Compound, Space group, System, Theory, Shear modulus [GPa], Young's modulus E [GPa]
lautite (CuAsS), Pnma, -, r²SCAN, 34, 90
TlYTe₄, "P4/nbm, no. 125", -, r²SCAN, 18, 46
La2O, R-3m, -, r2SCAN+rVV10, 17, 45
MgIrO₄, "Cmmm, no. 65", -, r²SCAN, 78, 202
Cs₂Ag₂HfS₄, "P4₂/mcm, no. 132", -, r2SCAN+rVV10, 15, 39
Ti5Mn7, P-3m1, no spin, r²SCAN, 44.7, 125
ScZrSn, "P4/nmm, no. 129", -, r²SCAN, 35, 93
orthorhombic BaGe₂, -, -, r2SCAN+rVV10, 21, 53
ZnSiAs₂, "P-4m2, no. 115", -, r2SCAN+rVV10, 48, 119
BaRh₂Ga₂, "I4/mmm, no. 139", -, r²SCAN, 37, 91
LiTaTeO6, R3, -, r2SCAN+rVV10, 110, 256
AlHf₄N₃, "P6₃/mmc, no. 194", -, r²SCAN, 135, 333
Y₂Bi, "P4/nmm, no. 129", -, r2SCAN+rVV10, 36, 90
ScHfTi₆N₈, "Fm-3m, no. 225", -, r²SCAN, 190, 463
PtCrSbO₆, "P4₂nm, no. 102", -, r2SCAN+U, 102, 267
Sc₅Pd₂, "Cccm, no. 66", -, r²SCAN, 24, 66
Li2ZrN2, P-3m1, -, r²SCAN, 122, 285
Ba3(BO3)As, P63/mmc, -, r2SCAN+rVV10, 31, 77
Ba5InI4, I4/m, -, r²SCAN, 9, 23
SrTb₂O₄, "Pnma, no. 62", -, r²SCAN, 66, 168
Sc₄GeTe₄, "C2/m, no. 12", -, r2SCAN+D4, 36, 86
DyMn2Si2, I4/mmm, -, r²SCAN, 90, 220
NdCuAl3, I4mm, -, r²SCAN, 59, 146
Li₅Cr₂V₃O₁₀, "P-1, no. 2", -, r2SCAN+U, 94, 230